1. Lu-doped polar orthorhombic Hf0.5Zr0.5O2 (Pca2₁) with Lu on 6.25% of cation sites and charge-compensating vacancies on 1.56% of O sites, clamped to the polar phase's (001) plane at 0% biaxial strain, in its own lowest orientation, one quasi-random Hf15Zr15Lu2O63 cell: r2SCAN+rVV10 cell volume normalized per cation site 33.75 Å³, σin-plane, mean (+ tensile, − compressive) 0.0 GPa
2. AlN:Zn,Sn (25 and 25 cat%, respectively), layered hexagonal structure with the layers fixed flat, stress-free, one quasi-random Al24Zn12Sn12N48 cell: r2SCAN+rVV10 cell volume normalized per cation site 22.75 Å³, c/a 1.322
3. wurtzite GaN with Li on 12.5% of the cation sites and Hf on 25% of the cation sites, stress-free, one quasi-random Ga30Hf12Li6N48 cell, lowest unconstrained path found for polarization reversal in 48 formula units: r2SCAN+rVV10 volume per cation at the transition state 24.60 Å³, lattice parameter ratio c/a of the transition-state structure 1.534, calculated electronic band gap (at the transition state) 2.00 eV
4. Ca-doped polar orthorhombic Hf0.5Zr0.5O2 (Pca2₁) with Ca on 6.25% of cation sites and charge-compensating vacancies on 3.12% of O sites, clamped to the polar phase's (001) plane at -2% biaxial strain, in its own lowest orientation, one quasi-random Hf15Zr15Ca2O62 cell: r2SCAN+rVV10 cell volume normalized per cation site 33.65 Å³, σin-plane, mean (+ tensile, − compressive) -1.8 GPa